crystal	space group	system	functional	remark	result
wurtzite GaN	P63mc	Be on Ga's site next to interstitial F, in its lowest form at each charge	DD-r2SCAN	not checked against measurements	charge-state -1 relaxation volume, Fermi level pinned to the valence band edge 4.5 Å³; relaxation volume ΔV_rel of the -1 charge state, Fermi energy at the conduction band edge -1.6 Å³; dE_f/dε_∥ ((001) biaxial strain, tension positive, charge state -1, EF = E_VBM) 122 meV/%; dE_f/dε for uniaxial stress ∥ [100] (ε > 0 in tension, q = -1, EF = E_VBM, min. over orientations) 29 meV/%; strain coefficient of the formation energy (tension positive) for uniaxial loading along [100] with free lateral relaxation, most positive over orientations, charge -1, Fermi level at EV 47 meV/%
the gas-phase ion-pair formation e⁻ + BCl2(NC4H8) → BCl(NC4H8)⁺ + Cl⁻ + e⁻	-	ligand: pyrrolidino	r2SCAN-D4//ωB97X-D3(BJ)	not checked against measurements	reaction threshold energy from thermochemistry at 0 K 7.82 eV
interstitial H near the interface of Si₃N₄ on the polar faces of GaN	-	2.7 Å into the amorphous Si3N4 from interface 1, the Ga face, (0001), of GaN against Si3N4, bonded to 1 N at charge +2, bonded to 1 Si at charge -1	HISS	one site in one model; the defect moves or rebonds away from this site; the H stays a proton, with its electrons on the stack's own atoms; its depth differs with its charge; the same calculation in HSE06 missed its lab check	defect effective U parameter centered on charge state 0 -0.45 eV
amorphous In-Ga-Zn oxide (In:Ga:Zn = 5:1:3)	-	In atom (bonded to 5 O; 3.79 Å from the defect) at interstitial H (charge +1; as a hydroxyl; nearest metals Ga at 2.5 Å, In at 2.6 Å, In at 2.6 Å, In at 2.9 Å and In at 3.1 Å)	r2SCAN	not checked against measurements; a learned potential made the glass; without the cell's charged background, about 0.2 eV higher per unit of positive charge; with the core hole its sign may differ	ΔEB(In 1s, initial state) with respect to the pristine-film In average 0.17 eV; initial-state In 1s core-level binding energy shift relative to the same atom in the defect-free structure 0.01 eV
amorphous In-Ga-Zn oxide (In:Ga:Zn = 3:1:1)	-	Zn atom (bonded to 4 O; 3.41 Å from the defect) at interstitial H (charge -1; as a hydroxyl; nearest metals Ga at 2.6 Å, Ga at 2.7 Å, In at 2.7 Å, In at 2.8 Å and In at 3.2 Å)	r2SCAN	not checked against measurements; a learned potential made the glass; metals trap two of the electrons, and in HSE06 such forms are almost never as stable as charge +1; without the cell's charged background, about 0.2 eV higher per unit of positive charge; with the core hole its sign may differ	ΔEB(Zn 1s, initial state) with respect to the pristine-film Zn average 0.40 eV; initial-state Zn 1s core-level binding energy shift relative to the same atom in the defect-free structure 0.08 eV
gas-phase insertion WH2Cp2 + SiF2 → WH(SiHF2)Cp2	-	-	ωB97X-D3(BJ)	-	r(W–H) of the reacting bond in the first reactant 1.70 angstrom; Mayer bond order (MBO) of the reactive W–H bond in the first reactant 0.90; Hirshfeld atomic charge on tungsten in reactant 1 0.17 e
α-cristobalite SiO₂(101) slab bearing 4.9 single silanols (≡Si-OH) per square nanometer of surface	-	band of the Si-O stretch of O bonded to Ge and Si (mixed with the Ge-O stretch of O bonded to Ge and Si; one mode per cell) at the reacting site after the step Ge-O-H* + HfCl4 → Ge-O-HfCl3* + HCl (earlier: GeCl4 binds at O-H and loses Cl as HCl, then H2O replaces the grafted group's Cl with OH, releasing HCl (three times)), 1.6 nm² cell	rev-vdW-DF2	such values missed their lab check in r2SCAN+rVV10; the product may have lower forms	vibrational frequency in the harmonic approximation 967 cm^-1
PtAl₂	Fm-3m, #225	vacancy-assisted hafnium migration, on Al's site, paired with a vacancy of Al	PBEsol on r2SCAN geometries	the same calculation in r2SCAN missed its lab check	extrinsic diffusion activation energy (fixed vacancy concentration) 0.80 eV
a-InGaZnO (In:Ga:Zn = 2:1:3)	-	O atom (bonded to 1 In and 3 Zn; 2.60 Å from the defect) at two interstitial H from a split H2 (charge 0; as one H on metal and a hydroxyl; the metals nearest to either H are Zn at 1.7 Å, Zn at 1.8 Å, Zn at 2.2 Å, In at 2.6 Å and In at 2.8 Å)	r2SCAN	not checked against measurements; a learned potential made the glass; with the core hole its sign may differ	ΔEB(O 1s, initial state) with respect to the pristine-film O average 0.20 eV; initial-state O 1s core-level binding energy shift relative to the same atom in the defect-free structure 0.10 eV
elementary step MoO₂Cl₂* → MoO₂Cl* + Cl* on the Si termination of tetragonal MoSi₂(112) at 7.3 nm⁻² H precoverage	-	1.24 nm² cell	harmonic transition-state theory on r2SCAN+rVV10//rev-vdW-DF2	the same calculation in rev-vdW-DF2 missed its lab check on clean surfaces' barriers; the surface itself rearranges; the layer rearranges into a higher form than its reference, and a lower one may exist; an adsorbed state may be short-lived; it may split as it lands; may be too fast, as any rise to the separated fragments isn't counted	log10 k_fwd (s⁻¹) at 200 °C 10.3; log10 k_fwd (s⁻¹) at 300 °C 10.7; log10 k_fwd (s⁻¹) at 400 °C 11.0
Br/Ge(100)-(2×1) with Br-Ge-Ge-Br dimers	-	etch step (*Ge)2(*GeBr)GeBr + H2O(g) + H2O(g) → (*Ge)2(*GeBr)Ge(OH) + HBr(g) + H2O(g) (H2O replacing Br, with a second H2O as the proton's relay), 1.28 nm² cell	rev-vdW-DF2//r2SCAN+rVV10	not checked against measurements	coadsorption energy E_coads of both reactant molecules (negative = bound) -0.89 eV; overall reaction energy (isolated reactants to isolated products) 0.74 eV; reaction energy before product desorption (relative to isolated reactants) 0.01 eV; total desorption energy of the two gaseous products 0.74 eV
o-HfO₂	Pca2₁, #29	nitrogen–hydrogen complex (N_O–Hᵢ), charge +1, spin 1/2, on the O site with 3 Hf at a mean 2.10 Å, about C1 symmetry, nucleus: O with 3 Hf at 2.08 to 2.18 Å, 1 H at 2.31 Å and 1 N at 2.37 Å, 2.37 Å from the atom with the most spin	r2SCAN on HSE06 geometries	this charge is never the stable one; the electron may be partly the host's own	electric quadrupole interaction constant eQV_zz/h of O-17 -2.14 MHz; site spin magnetisation (Voronoi-cell integration) 0.220 electrons
luzonite-type Ga₃AlAs₄	-	molybdenum at the gallium position, an ordered alloy, with the pure elements as reservoirs	rev-vdW-DF2 with HSE06 band edges	not checked against measurements	formation energy (EF = Eg/2) 2.95 eV; favored charge state for the Fermi level at the gap center 0.00 e
freestanding (-201)-oriented film of θ-phase Al₂O₃ (C2/m, 6 cation layers thick)	-	indexed on a 11.8 × 2.9 × 5.6 Å cell, 2×1 cell, with 2 H2O taken up on each face per 41 Å² cell	r2SCAN+rVV10	not checked against measurements	mean cation–anion bond length in cation layer 1 (numbered from the surface, average of the two faces) 1.845 angstrom; mean cation–anion bond length in cation layer 2 (numbered from the surface, average of the two faces) 1.843 angstrom; mean cation–anion bond length in cation layer 3 (numbered from the surface, average of the two faces) 1.852 angstrom
low-density amorphous structure of InGaZnO₄ at 5.24 grams per cubic centimetre	-	Zn atom (bonded to 5 O; to 4 O without the defect; 3.52 Å from the defect) at an O vacancy holding one H (charge -1; as H on metal; the missing O was bonded to 2 In and 1 Zn; nearest metals In at 1.5 Å, In at 1.8 Å, Zn at 2.1 Å, Ga at 3.3 Å and Zn at 3.5 Å)	LAK on r2SCAN geometries	such values missed their lab check; a learned potential made the glass; it may ionize in a larger cell; metals trap two of the electrons, and in HSE06 such forms are almost never as stable as charge +1	QCC C_Q for Zn-67 -24.2 MHz
bare tetragonal SrTiO3(001), SrO-ended	-	ordered monolayer of the sulfonic acid C8H18O3S (R-SO3H → RSO3* + H*, R = octyl, H* on a surface anion), 2.2 molecules per nm², 2 per cell	r2SCAN+rVV10 on rev-vdW-DF2 geometries	this kind of calculation missed its lab check; such changes were mostly too negative	coating-induced work function change Δφ from the vacuum level shift under flat-band conditions 1.37 eV